Computed values

[r²SCAN] Ni4Sn3Y2Zn (P-4m2, No. 115): volume-normalised absorption cross-section of a small spherical particle in water over 400–700 nm = 22 μm²/μm³, volume-normalised absorption cross-section of a small spherical particle in water over 700–1350 nm = 7.3 μm²/μm³
[r²SCAN] Ir4Zn2GaGe (P4/mmm): volume-normalised absorption cross-section of a small spherical particle in water over 400–700 nm = 14 μm²/μm³, volume-normalised absorption cross-section of a small spherical particle in water over 700–1350 nm = 6.9 μm²/μm³
[r²SCAN] Cr3N2 (R-3c): volume-normalised absorption cross-section of a small spherical particle in water over 400–700 nm = 15 μm²/μm³, volume-normalised absorption cross-section of a small spherical particle in water over 700–1350 nm = 4.5 μm²/μm³
[r²SCAN] NaTl2 (I4/mmm, No. 139): volume-normalised absorption cross-section of a small spherical particle in water over 400–700 nm = 9.9 μm²/μm³, volume-normalised absorption cross-section of a small spherical particle in water over 700–1350 nm = 5.5 μm²/μm³
[r²SCAN] YAl2Sn2 (Cmcm): volume-normalised absorption cross-section of a small spherical particle in water over 400–700 nm = 9.4 μm²/μm³, volume-normalised absorption cross-section of a small spherical particle in water over 700–1350 nm = 2.3 μm²/μm³
[r²SCAN] Sr2Pd2ZnAl (Ibam): volume-normalised absorption cross-section of a small spherical particle in water over 400–700 nm = 34 μm²/μm³, volume-normalised absorption cross-section of a small spherical particle in water over 700–1350 nm = 4.0 μm²/μm³
[r²SCAN] Ge3Ir2Sr3 (Cmcm, No. 63): volume-normalised absorption cross-section of a small spherical particle in water over 400–700 nm = 23 μm²/μm³, volume-normalised absorption cross-section of a small spherical particle in water over 700–1350 nm = 8.7 μm²/μm³
[r2SCAN+rVV10] Au5Sb2Sn2 (C2/m, No. 12): volume-normalised absorption cross-section of a small spherical particle in water over 400–700 nm = 13 μm²/μm³, volume-normalised absorption cross-section of a small spherical particle in water over 700–1350 nm = 4.4 μm²/μm³
[r²SCAN] Au4BaGa (C2/m, No. 12): volume-normalised absorption cross-section of a small spherical particle in water over 400–700 nm = 28 μm²/μm³, volume-normalised absorption cross-section of a small spherical particle in water over 700–1350 nm = 4.4 μm²/μm³
[r2SCAN+rVV10] NiTeY2 (R3m, No. 160): volume-normalised absorption cross-section of a small spherical particle in water over 400–700 nm = 17 μm²/μm³, volume-normalised absorption cross-section of a small spherical particle in water over 700–1350 nm = 8.4 μm²/μm³
[r²SCAN] NbW2 (P-3m1, No. 164): volume-normalised absorption cross-section of a small spherical particle in water over 400–700 nm = 12 μm²/μm³, volume-normalised absorption cross-section of a small spherical particle in water over 700–1350 nm = 4.2 μm²/μm³
[r²SCAN] Ac4Ir2Rh (C2/m, No. 12): volume-normalised absorption cross-section of a small spherical particle in water over 400–700 nm = 14 μm²/μm³, volume-normalised absorption cross-section of a small spherical particle in water over 700–1350 nm = 6.2 μm²/μm³
[r2SCAN+rVV10] BiPtSr (I4_1md, No. 109): volume-normalised absorption cross-section of a small spherical particle in water over 400–700 nm = 19 μm²/μm³, volume-normalised absorption cross-section of a small spherical particle in water over 700–1350 nm = 9.4 μm²/μm³
[r²SCAN] GaIrNb2 (Pmmm, No. 47): volume-normalised absorption cross-section of a small spherical particle in water over 400–700 nm = 10 μm²/μm³, volume-normalised absorption cross-section of a small spherical particle in water over 700–1350 nm = 5.4 μm²/μm³
[r²SCAN] BaRhInGe (P4/nmm): volume-normalised absorption cross-section of a small spherical particle in water over 400–700 nm = 24 μm²/μm³, volume-normalised absorption cross-section of a small spherical particle in water over 700–1350 nm = 6.0 μm²/μm³
[r²SCAN] Zr2SeS2 (C2/c): volume-normalised absorption cross-section of a small spherical particle in water over 400–700 nm = 17 μm²/μm³, volume-normalised absorption cross-section of a small spherical particle in water over 700–1350 nm = 15 μm²/μm³